Pt3RhCu2Al6 (space group No. 107)
functional: PET-OMAD-S (machine-learned potential)
remark: doubtful: the cell and its end members may not have kept one structure
energy of mixing from Rh2CuAl3 and Pt2CuAl3 in the P4/mmm structure: 7.099 meV/atom

PtRh3Cu2Al6 (space group No. 107)
functional: PET-OMAD-S (machine-learned potential)
remark: doubtful: the cell and its end members may not have kept one structure
energy of mixing from Rh2CuAl3 and Pt2CuAl3 in the P4/mmm structure: 1.403 meV/atom